DFT results

HSE06 run on SrY₃Mg₄ in P4/mmm, No. 123 finished: theoretical E_g = 0.00 eV
r²SCAN run on ordered Ge₀.₄Si₀.₆ in Imma, No. 74, -2% (010) biaxial strain finished: maximum distance from Si to its first-shell neighbors = 2.387 Å, lattice strain Δd/d_0 of the (010) planes = 0.989 %
r2SCAN+rVV10 run on C2H6S2 in P212121 finished: reciprocal of the direction-averaged inverse hole effective mass = 3.562 mₑ
r²SCAN run on ordered Si₀.₅Ge₀.₃₇₅Sn₀.₁₂₅ in Cmm2, No. 35 finished: median energy of optical transitions = 3.722 eV